{"compound": "Y₂AuIn", "space_group": "No. 123", "method": "PET-OMAD-S (machine-learned potential)", "heat of formation [eV/atom]": -0.7}
{"compound": "ZnAlNO", "space_group": "No. 26", "method": "HSE06+BSE", "RI at 589 nm (incl. excitons)": 2.131}
{"compound": "HgCd4STe4", "space_group": "R3m", "method": "GAM", "lowest Γ-point phonon frequency excluding acoustic modes (imaginary reported as negative) [cm^-1]": 18.34}
{"compound": "BN", "space_group": "No. 42", "system": "under +1.8% shear between [001] and [010]", "method": "GFN1-xTB (tight binding)", "lowest Γ-point phonon frequency excluding acoustic modes (imaginary reported as negative) [cm^-1]": 635.9}